rVV10 predicts that hexagonal ordered Ge0.5Sn0.5C (space group P-6m2) has an E_form of 1.15 eV atom⁻¹.

TPSS predicts that trigonal Zr10AlIn6Sn (space group P-31m) has an E_form of -0.37 eV atom⁻¹.

PET-OMat-S (machine-learned potential) predicts that hexagonal Hf2Zr3In (space group P-6m2) has an E_form of -0.07 eV atom⁻¹.

r²SCAN+rVV10 gives monoclinic Pb2BiSbS6 (space group C2/m) (remark: doubtful: it includes the strain energy of another functional's geometry) an E_form of -0.37 eV atom⁻¹.

PET-OMat-S (machine-learned potential) gives monoclinic W3MoSe6Te2 (space group Pm) (remark: doubtful: it includes the strain energy of another functional's geometry) an E_form of -0.45 eV atom⁻¹.

DFT-PBEsol gives rhombohedral ordered Cd0.5Zn0.5Se (space group R3m) an E_form of -0.59 eV atom⁻¹.

r²SCAN+rVV10 gives trigonal ordered ReS0.5Se1.5 (space group P3m1) (remark: doubtful: it includes the strain energy of another functional's geometry) an E_form of -0.17 eV atom⁻¹.

PET-MAD-S 1.6 (machine-learned potential) gives tetragonal HfZrN2F2 (space group P-4m2) an E_form of -2.61 eV atom⁻¹.